Within optB88-vdW//rev-vdW-DF2, CH3C(CH)OH* + O* → CH3C(C)OH* + OH* on Ru(0001) (remark: not checked against measurements) is found to have a reaction energy with each species adsorbed separately of 0.25 eV.
Within optB88-vdW//r²SCAN+rVV10, the reaction C3H10NSi* + H2 → C3H11NSi + H* at a full inhibitor layer of hexamethyldisilazane (bound by SiMe3(NHSiMe3) → SiC3H10N* + SiC3H9*; 1.3 per nm²) on bare Mo(110) surface (1.54 nm² of surface per supercell) (remark: r2SCAN+rVV10 missed its lab check on layers' densities and losses) is found to have an E(adsorbed products) − E(separated reactants) of -0.31 eV, an E(separated products) − E(separated reactants) of 1.01 eV and a reaction energy for desorption of the gaseous product of 1.32 eV.